DFT results

With SCAN, we obtain for Ru₂Ni₃PtAl₆ (No. 8) a D(E) averaged from about 0.4 eV below to about 0.4 eV above EF of 0.373 states/eV per atom.

With DFT (LDA), we obtain for vanadium at the Mo position in W₂MoSi₆ (No. 21) (1/4 substitution) a calculated highest occupied to lowest unoccupied eigenvalue gap of 0.000 eV.

With DFT-PBE, we obtain for the (100) face of HfTi₅N₆ (No. 12) (thickness t = 4.5 Å) a WF of 2.90 eV.

Calculations on the (100) face of PbCaO₂ (No. 51) (thickness t = 7.4 Å) with RPBE+D3 yield an electron affinity (EA) of 1.60 eV.

With DFT-r2SCAN, we obtain for alpha-PbO2-type SnO₂ (No. 60) a formation energy from the elements of -1.85 eV per atom. Experimentally, SnO2 (tetragonal, P42/mnm) has a formation enthalpy of -580.7 kJ/mol (298 K).

With DFT-PBEsol, we obtain for the (10-10) face of Sn₃SSe₂ (No. 164) (thickness t = 7.2 Å) a ⟨dNN⟩ of 2.714 Å, a slab thickness between the outermost nuclei of 6.582 Å and a minimum nearest-neighbour distance of 2.644 Å.

With DFT (LDA), we obtain for the (110) surface of gamma-TiAl (P4/mmm) (10.0 Å film) a D(E) averaged from about 0.2 eV below to about 0.2 eV above EF of 0.816 states/eV per atom.

With PBE+D3(BJ), we obtain for a sheet of Ta2NiSe5 (Cmcm) (1 layer) a WF of 4.91 eV.

With DFT-PBEsol, we obtain for V₂NbTa₂C₅ (No. 71) a unit-cell parameter a of 3.070 Å, a length of lattice vector b of 4.348 Å, a c of 15.31 Å, a mass per unit volume of 10.02 g/cc, a ⟨dNN⟩ of 2.152 Å and a minimum nearest-neighbour distance of 2.135 Å.

Calculations on CsRbLu2Se4 (C2/m) with DFT-PBE yield a formation energy from the elements of -1.67 eV per atom.

With PBE+D3(BJ), we obtain for Al2NP (R3m) (remark: doubtful: it includes the strain energy of another functional's geometry) a formation energy from the elements of -0.71 eV per atom.

Calculations on the (110) surface of stishovite (SiO2) (P42/mnm) (5.9 Å film) with DFT-PBE yield an electron affinity (EA) of 4.10 eV. Experimentally, SiO2 (amorphous) has an electron affinity of 0.9 eV (298 K).

With DFT (LDA), we obtain for the neutral B vacancy in MgB₂TiO₆ (No. 148) (supercell of 40 atoms) a net magnetic moment of the simulation cell (spin only) of 3 Bohr magnetons and a largest local magnetic moment (spin contribution) of 0.629 Bohr magnetons.

Calculations on GeSb2SeTe3 (R3m) with rev-vdW-DF2 yield an average volume per atom of 29.7 A^3/atom.

With DFT-PBEsol, we obtain for GaInO3 (R-3) a formation energy from the elements of -1.78 eV per atom.

Calculations on MgCdZn₃O₅ (No. 160) with SevenNet-0 (machine-learned potential) yield a formation energy from the elements of -1.59 eV per atom.